Calculated properties

DFT-r2SCAN run on WReSe4, 2D slab, both in-plane lattice constants changed by +1.2% finished: average DOS within approximately ±0.2 eV of the Fermi level = 0.325 states/eV per atom, elastic strain energy = 3.835 meV per atom, average in-plane stress (tensile positive) = 1.598 N/m